Computed values

Calculations on hexagonal trilithium phosphide (P6_3/mmc) with HSE06 yield a theoretical band gap of 1.3 eV.

Calculations on CdBe3STe3 (R3m) with B1WC yield a theoretical band gap of 2.5 eV.

With HSE06, we obtain for NaS2F2 (C2/m) a theoretical band gap of 0.0 eV.

Calculations on Hf3ZrC (Pm-3m) with LDA yield a theoretical band gap of 0.0 eV.

Calculations on Hg2Ag3 (C2/m) with r²SCAN yield a theoretical band gap of 0.0 eV.

With HSE06, we obtain for CsNaCdSnS4 (I-4) a theoretical band gap of 3.0 eV.

With evGW@r2SCAN, we obtain for SnSi5 (I-4m2) ([001] axis strained uniaxially by -1.5%) a theoretical band gap of 0.8 eV.

Calculations on BaVNiP2 (I-4m2) (under biaxial strain of +1.6% in the (110) plane) with mTASK yield a theoretical band gap of 0.0 eV.

In experiments on unstrained NbRu3 (phase not stated), the band gap is 0 eV (a metal, no gap). With HSE06, we obtain for NbRu3 (P6_3/mmc) (constrained to the WRu3 lattice) a theoretical band gap of 0.0 eV.

Calculations on YZr2NbO8 (I-4) with HSE06 yield a theoretical band gap of 5.0 eV.

With r²SCAN, we obtain for ordered Al0.5Sc0.5N (C2/m) (under biaxial strain of -3% in the (100) plane) a theoretical band gap of 0.9 eV.

With HSE06, we obtain for ScZr2Mg (I-4m2) a theoretical band gap of 0.0 eV.

Calculations on Ga3Al2P2Sb3 (R3m) (constrained to the Ga3Al2As2Sb3 lattice) with DD-RSH-CAM yield a theoretical band gap of 0.6 eV.

With HSE06, we obtain for Ta2AgPdAl2 (C2/m) a theoretical band gap of 0.0 eV.

Calculations on ordered Cd0.25Mg0.75O (P-4m2) with HSE06 yield a theoretical band gap of 3.2 eV.

With GW (G0W0 from PBE), we obtain for Al3BP3Sb (Amm2) a theoretical band gap of 1.4 eV.